First-principles data

HSE predicts that Ga4SiGe3O14 (R-3m) (on the lattice of In4SiGe3O14) has a calculated smallest direct gap of 1.843 eV. HSE predicts that cubic Ta2CrCu (No. 225) has a calculated band gap of 0.00 eV. BLYP predicts that monoclinic TaNbWRu3 (No. 6) (remark: doubtful: it includes the strain energy of another functional's geometry) has a formation energy of -0.14 eV/atom. HSE gives orthorhombic SnO (No. 31) (+0.75% shear, axes [100] and [010]) a calculated band gap of 2.08 eV. Experimentally, unstrained SnO (P4/nmm) has a band gap of 0.7 eV. GGA-PBEsol predicts that monoclinic KC2N2Br (No. 12) has a mean electronic relative permittivity of 2.405 and a long-wavelength refractive index (mean over directions) of 1.551. r²SCAN0 gives tetragonal Si7Ge (No. 121) a volume of 20.1 Å³/atom. GGA-PBEsol predicts that tetragonal AgBO2 (No. 122) has a lowest optical phonon at the zone centre (negative if imaginary) of 105.4 cm⁻¹. PET-OMAD-S (machine-learned potential) predicts that rhombohedral Sr4MgSe5 (No. 166) has an elastic constant C44 of 34.09 GPa, a Poisson's ratio (Hill average) of 0.262, a longitudinal speed of sound in a polycrystal of 4.192 km/s, a transverse speed of sound in a polycrystal of 2.379 km/s and an elastic Debye temperature of 260.4 K. PBEsol+DMFT gives L12 Ni3Al (+2% uniaxial strain parallel to [001]) a largest lasting moment of a d shell in the paramagnet of 0.155 μB, a largest instantaneous moment of a d shell of 1.002 μB and a mass enhancement of the quasiparticles of 1.664. r²SCAN+rVV10 predicts that tetragonal Zn3CoN (No. 123) has a net magnetic moment of 0.18 μB/atom. r²SCAN gives CaCuSiGe2 (I4mm) a calculated band gap of 0.00 eV. SCAN gives tetragonal HfZrCN (No. 123) a density of states within about 0.2 eV of the Fermi level of 0.222 states/eV per atom and a mean Fermi velocity of 9.049 10⁵ m/s. r²SCAN predicts that cubic Au3NbTe4 (No. 215) has a static dielectric constant of 10.6. r²SCAN gives orthorhombic TiCoZn (No. 63) (remark: without LO-TO splitting) a highest zone-center phonon frequency of 305 cm-1. TPSSh gives rhombohedral SrHfO3 (No. 148) (+1% (0001) biaxial strain) a calculated band gap of 5.60 eV. When unstrained SrHfO3 (cubic perovskite, Pm-3m) is measured, the band gap is 6.1 eV. HSE predicts that rhombohedral ZrMo4 (No. 166) has a lowest optical phonon at the zone centre (negative if imaginary) of 191.6 cm⁻¹.